Computed values

| Formula | Case | Theory | Remark | Result |
|---|---|---|---|---|
| (101)-oriented α-cristobalite SiO2 with surface concentrations of 2.4 × 10¹⁴ OSi(CH3)3/cm² and 2.4 × 10¹⁴ OH/cm² | C atom (in C10H10Ni; bonded to H and 2 C, and to C of the surface) of reacted NiCp2 (turned into C11H13Ni (with CH3 from the slab, on Si)), coverage 0.61 × 10¹⁴ cm⁻² | HSE06 ΔSCF on r²SCAN+rVV10 geometries | not checked against measurements; one of several forms of this termination; other products may be lower | C 1s core-level shift with respect to C bound to 4 H atoms in gaseous CH4 -1.27 eV |
| aminated m-HfO2(001) (3.8 μ-NH2 nm⁻², 3.8 μ-OH nm⁻²) | C atom (bonded to H and 2 C; one of 5 alike) of intact adsorbed aniline, coverage 0.95 × 10¹⁴ cm⁻² | r²SCAN ΔSCF on r²SCAN+rVV10 geometries | not checked against measurements; the surface is metastable, as it has a lower form | C 1s binding energy shift referenced to the C bonded to H and 2 C in gas-phase C6H5NH2, average of 5 such atoms -0.47 eV; initial-state part of the C 1s shift (relative to C bonded to H and 2 C in gaseous aniline, a mean over 5 such atoms) 0.59 eV; final-state (screening) part of the C 1s shift (relative to C bonded to H and 2 C in gaseous aniline, a mean over 5 such atoms) -1.06 eV |